Calculated properties

Formula & Space group & Functional & Result \\
\hline
HfRhPdAu & Pmmm, #47 & r2SCAN & per-atom electron population of the occupied Hf(5d) states 2.8; hafnium 5d band centre (filled states only, Fermi level at zero) -4.14 eV; per-atom electron population of the occupied Rh(4d) states 8.4; rhodium 4d band centre (filled states only, Fermi level at zero) -3.13 eV; per-atom electron population of the occupied Pd(4d) states 9.3; palladium 4d band centre (filled states only, Fermi level at zero) -4.13 eV \\
Y$_5$Al$_3$ & I4/mcm, #140 & r2SCAN & ⟨V$_{Bader}$⟩(Y) 20.6 Å^3; ⟨V$_{Bader}$⟩(Al) 38.1 Å^3 \\